Calculated properties

SnPb5Ge6Si8 (No. 6) / LDA (remark: doubtful: it includes the strain energy of another functional's geometry) / energy of mixing ΔE_mix (reference states: Sn3Ge3Si4 and Pb3Ge3Si4, both in space group Cm): 0.372 meV per atom